Calculated properties

With r2SCAN+rVV10, we obtain for a Cd$_\text{Sn}^{×}$ center in ordered Mg$_{0.5}$Cd$_{0.5}$Sn$_{0.5}$Si$_{0.5}$O$_{3}$ [R3] (70-atom cell) a theoretical widest gap near the Fermi level of 2.542 eV and a theoretical gap between filled and empty levels of 0.433 eV.

With PBEsol, we obtain for the (0001) surface of C40 VSi2 [P6222] (8.4 Å film) a mean distance to the nearest neighbour of 2.465 Å, a distance between the film's outermost nuclei of 6.426 Å and a shortest distance between two atoms of 2.422 Å.

Calculations on ordered In$_{0.5}$Ga$_{0.5}$As$_{0.5}$Sb$_{0.5}$ [P3m1] with MACE-MPA-0 (machine-learned potential) yield a volume of 30.2 Å³/atom.

With optB88-vdW, we obtain for an ordered Zr$_{0.5}$Ti$_{0.5}$Si$_{2}$(010) slab [Amm2] (5.4 Å film) a work function of 4.63 eV.

With PW91, we obtain for a neutral O vacancy (site 4 of 4) in Sn3GeO8 [Pmmm] (24-atom cell, from the pure elements) (remark: doubtful: it includes the strain energy of another functional's geometry) a defect formation energy of 3.21 eV.

With PBEsol, we obtain for AuCoSb$_{4}$ [P2/m] a lattice constant a of 5.347 Å, a lattice constant b of 3.928 Å, a lattice constant c of 6.443 Å, a density of 9.118 g/cm³, a mean distance to the nearest neighbour of 2.533 Å and a β of the conventional cell of 90.11 °.

Calculations on a P$_\text{Se}$ center in Sn$_{3}$SeTe$_{2}$ [P$\bar{3}$m1] (1 in 4) with r2SCAN yield a theoretical gap between filled and empty levels of 0.000 eV.

With LDA, we obtain for a Co$_{2}$Fe(11$\bar{2}$0) slab [P$\bar{6}$m2] (6.1 Å film) a density of states within about 0.2 eV of the Fermi level of 1.107 states/eV per atom, a spin polarisation near the Fermi level of -46.13 % and a largest spin moment on one atom of 2.758 μB.

Calculations on a Pb$_\text{Pt}$ center in Al$_{4}$Ni$_{3}$Pt [C2/m] (1 in 4) with PBEsol yield a lattice constant a of 5.940 Å, a lattice constant b of 11.73 Å, a lattice constant c of 2.936 Å, a mean distance from the doped site to its 14 nearest neighbours of 2.838 Å and a change in volume per atom of 3.160 %.

With vdW-DF2, we obtain for the (010) surface of ScAl2In3N6 [C2/m] (4.7 Å film) (remark: doubtful: it includes the strain energy of another functional's geometry) a surface energy of 1.68 J/m2.

Calculations on a Mn$_\text{Al}$ center (site 2 of 2) in ordered Ga$_{0.5}$Al$_{0.5}$N [P3m1] (under +2% of biaxial strain in the (0001) plane, 12.5% Mn) with PBE0 yield a theoretical gap between filled and empty levels of 2.147 eV, a net spin moment of the cell of 4 μB and a largest spin moment on one atom of 3.291 μB.

With PBEsol, we obtain for Fe8PbSbAs2 [I4mm] an energy of formation of 0.10 eV/atom.

With PET-OMat-S+D3(BJ) (machine-learned potential), we obtain for Bi2SSeTe [R3m] an energy of formation of -0.38 eV/atom.

Calculations on a 2D sheet of CrCl$_{3}$ [P3$_{2}$12] (2 layers) with LDA yield a largest spin moment on one atom of 2.935 μB.

With PBEsol, we obtain for a (101)-cut slab of FeNi (about 8 Å thick) a work function of 5.01 eV.

With r2SCAN, we obtain for rock-salt InN [Fm$\bar{3}$m] a shear modulus (Hill average) of 108.9 GPa, a Young's modulus (Hill average) of 273.3 GPa, an elastic constant C11 of 291.7 GPa, an elastic constant C12 of 132.7 GPa, an elastic constant C44 of 134.4 GPa and a Poisson's ratio (Hill average) of 0.255.

With r2SCAN, we obtain for a Ni$_\text{Cu}^{×}$ center in L11 CuNi [R$\bar{3}$m] (32-atom cell) (remark: doubtful) a density of states within about 0.4 eV of the Fermi level of 0.816 states/eV per atom.

With PBEsol+D3(BJ), we obtain for a 2D sheet of SnSSe [Cm] (2 layers) (remark: doubtful) an ionization energy of 5.96 eV.

With HSE06, we obtain for a neutral Ga-on-In antisite in InGaPAs [P3m1] (36-atom cell) a theoretical widest gap near the Fermi level of 1.031 eV and a theoretical gap between filled and empty levels of 1.031 eV.

With r2SCAN, we obtain for a N$_\text{i}^{×}$ center in w-AlN (48-atom cell, N-rich) a defect formation energy of 4.93 eV.

With optB88-vdW, we obtain for ordered Al$_{4.5}$In$_{1.5}$S$_{7}$ [Pm] (remark: doubtful: it includes the strain energy of another functional's geometry) an energy of formation of -1.02 eV/atom.

With PBE, we obtain for W$_{3}$Nb [Cmmm] a density of states within about 0.2 eV of the Fermi level of 0.401 states/eV per atom and a mean Fermi velocity of 7.535 10⁵ m/s.

Calculations on SnMn$_{3}$ [P6$_{3}$/mmc] with optB86b-vdW (remark: doubtful) yield a density of states within about 0.2 eV of the Fermi level of 0.952 states/eV per atom and a spin polarisation near the Fermi level of 4.86 %.

With PBEsol, we obtain for a Ga$_{2}$PtFe(110) slab [P4/mmm] (10.5 Å film) (remark: doubtful) a surface energy of 1.42 J/m2.